| formula | symmetry | method | E_form [eV/atom] |
|---|---|---|---|
| CaZrSe3 | P21/m | r2SCAN | -1.81 |
| monoclinic Ga3O4 | C2/m, monoclinic | r2SCAN | -1.95 |
| orthorhombic NiNaF3 | Cmcm, orthorhombic | r2SCAN | -2.56 |
| trigonal AuYSe2 | P3m1, trigonal | r2SCAN+rVV10 | -1.23 |